## Cl grain-boundary diffusion in fcc Ag along the Σ5 (210)[001] symmetric tilt boundary
r2SCAN results
remark: this method missed its lab check
vacancy-mediated migration barrier of substitutional Cl on Ag sites along [001], as an Cl–vacancy pair: 0.40 eV
vacancy-mediated migration barrier of substitutional Cl on Ag sites along [1-20], as an Cl–vacancy pair: 0.54 eV
activation energy for migration of the Cl interstitial or interstitialcy along [001]: 0.25 eV